Task: estimate the r2SCAN result for ordered In₀.₇₅Al₀.₂₅As₀.₅Sb₀.₅ in Pmm2, #25.
Answer: lowest optical phonon at the zone centre (negative if imaginary) 39.25 cm⁻¹

Q: What does PET-OMat-S (machine-learned potential) give for Al₂IrCrO₈ in Cmmm, #65?
A: The lowest optical phonon at the zone centre (negative if imaginary) is 166.2 cm⁻¹.

Task: estimate the SevenNet-0 (machine-learned potential) result for HfRuGa2 in Cmcm (remark: doubtful: it relaxed to a cell whose proportions differ from the given one's by over 8%).
Answer: lowest optical phonon at the zone centre (negative if imaginary) -32.29 cm⁻¹

Task: estimate the r2SCAN result for Ba₂HfFeO₆ in Fm3̄m, #225 (remark: doubtful).
Answer: lowest optical phonon at the zone centre (negative if imaginary) 128.7 cm⁻¹

Q: What does rev-vdW-DF2 give for BaAlGe in P6̄m2, #187?
A: The lowest optical phonon at the zone centre (negative if imaginary) is 32.22 cm⁻¹.

Q: What does SevenNet-l3i5 (machine-learned potential) give for CoPdAu₂Sn₄ in C2/m, #12?
A: The lowest optical phonon at the zone centre (negative if imaginary) is 43.34 cm⁻¹.

Q: What does PET-OMat-S (machine-learned potential) give for Y3CoO in P4/mbm?
A: The lowest optical phonon at the zone centre (negative if imaginary) is 87.04 cm⁻¹.

Task: estimate the PBEsol result for CaPt₂AlSn in P4/nmm, #129.
Answer: lowest optical phonon at the zone centre (negative if imaginary) 43.18 cm⁻¹

Q: What does PET-OMAD-S (machine-learned potential) give for CsCuBr₂I in I4/mmm, #139?
A: The lowest optical phonon at the zone centre (negative if imaginary) is 23.69 cm⁻¹.

Q: What does PBEsol give for Zn₃Bi₂ in P3̄m1, #164?
A: The lowest optical phonon at the zone centre (negative if imaginary) is 37.86 cm⁻¹.

Task: estimate the PBEsol result for PdS in P6₃/mmc, #194 ((0001)-plane biaxial strain: -1%).
Answer: lowest optical phonon at the zone centre (negative if imaginary) 94.40 cm⁻¹

Task: estimate the PET-OMat-S (machine-learned potential) result for NiCu2Sn4 in C2/m.
Answer: lowest optical phonon at the zone centre (negative if imaginary) 50.69 cm⁻¹

Task: estimate the PET-OMat-S (machine-learned potential) result for Ruddlesden–Popper Ba₃Hf₂S₇ in I4/mmm, #139.
Answer: lowest optical phonon at the zone centre (negative if imaginary) 30.63 cm⁻¹

Q: What does MACE-MPA-0 (machine-learned potential) give for Sr₂ZrPdO₆ in Fm3̄m, #225?
A: The lowest optical phonon at the zone centre (negative if imaginary) is -136.6 cm⁻¹.

Task: estimate the PBEsol result for Na2HfTaO6 in P4/mmm.
Answer: lowest optical phonon at the zone centre (negative if imaginary) -90.10 cm⁻¹

Task: estimate the HSE06 result for Ca₃YPt₄ in I4/mmm, #139.
Answer: lowest optical phonon at the zone centre (negative if imaginary) 45.97 cm⁻¹

Q: What does r2SCAN+D3(BJ) give for C₆H₁₅N₃O₇ in P2₁, #4 (at p = 1.5 GPa)?
A: The lowest optical phonon at the zone centre (negative if imaginary) is 40.58 cm⁻¹.

Task: estimate the PBEsol result for NaCa2AlSe4 in I-42m.
Answer: lowest optical phonon at the zone centre (negative if imaginary) 58.85 cm⁻¹

Task: estimate the PET-OMat-S (machine-learned potential) result for Re₃Pt₁₂Co in P4/mmm, #123.
Answer: lowest optical phonon at the zone centre (negative if imaginary) 44.70 cm⁻¹

Q: What does PET-OMAD-S (machine-learned potential) give for Cu₂CdSiS₄ in I4̄2m, #121?
A: The lowest optical phonon at the zone centre (negative if imaginary) is 61.02 cm⁻¹.

Q: What does rVV10 give for C42H24N16Te2 in P-1?
A: The lowest optical phonon at the zone centre (negative if imaginary) is 16.23 cm⁻¹.

Q: What does GFN1-xTB (tight binding) give for ordered Ga₀.₇₅Al₀.₂₅Sb₀.₂₅As₀.₇₅ in P3m1, #156?
A: The lowest optical phonon at the zone centre (negative if imaginary) is 27.30 cm⁻¹.

Q: What does PET-MAD-S 1.6 (machine-learned potential) give for YNaGe2S4 in P2/m?
A: The lowest optical phonon at the zone centre (negative if imaginary) is -87.73 cm⁻¹.

Task: estimate the HSE06 result for TaRuFeTl in F4̄3m, #216.
Answer: lowest optical phonon at the zone centre (negative if imaginary) 136.1 cm⁻¹